Simulation summary

We ran MACE-MPA-0 (machine-learned potential) on a neutral N vacancy defect (site 8 of 8) in GeSi5N8 (No. 6) (28-atom simulation cell, with respect to the elemental phases) and found that its defect formation energy is 4.85 eV.

We ran MACE-MPA-0 (machine-learned potential) on a neutral Ta vacancy defect (site 2 of 2) in TiWTa4Al18 (No. 65) (48-atom simulation cell, with respect to the elemental phases) and found that its defect formation energy is 1.85 eV.

When a neutral H interstitial in monoclinic HfO2 (P21/c) (24-atom cell, O-rich) is calculated with RPBE (remark: doubtful: it includes the strain energy of another functional's geometry), the defect formation energy is 2.83 eV.

When a neutral As-on-P antisite (next to 4 Al) in Al7GaP4As4 (No. 25) (32-atom simulation cell, with respect to the elemental phases) is calculated with DFT-LDA (remark: doubtful: it includes the strain energy of another functional's geometry), the defect formation energy is 0.12 eV.

We ran PET-MAD-S 1.6 (machine-learned potential) on a neutral Li interstitial in W3MoS6Se2 (P3m1) (36-atom cell, from the pure elements) (remark: doubtful: it includes the strain energy of another functional's geometry) and found that its defect formation energy is -1.23 eV.

We ran revPBE on a neutral Li interstitial in SiGe (Pmma) (32-atom cell, Ge-rich) (remark: doubtful: it includes the strain energy of another functional's geometry) and found that its defect formation energy is 0.40 eV.

When a neutral C vacancy defect (next to 4 Si) in SiGeC2 (No. 115) (32-atom simulation cell, with respect to the elemental phases) is calculated with r2SCAN+D3(BJ) (remark: doubtful: it includes the strain energy of another functional's geometry), the defect formation energy is 4.92 eV.

When a neutral Pt vacancy in PtAs2 (P-3m1) (27-atom cell, As-rich) is calculated with DFT-LDA (remark: doubtful: it includes the strain energy of another functional's geometry), the defect formation energy is 0.98 eV.